According to r2SCAN+rVV10, Si3O5(OH)2 in No. 15 has a mean atomic volume of 11.5 Å³/atom. According to DFT (PBE), PbCuF7 (lead copper fluoride) in No. 74 has a mean atomic volume of 17.3 Å³/atom. According to r2SCAN meta-GGA, CoV2S4 (cobalt vanadium sulfide) in No. 12 has a mean atomic volume of 16.2 Å³/atom. According to r2SCAN meta-GGA, RuMo2Se4 (ruthenium molybdenum selenide) in No. 2 (treated as non-magnetic) has a mean atomic volume of 21.8 Å³/atom.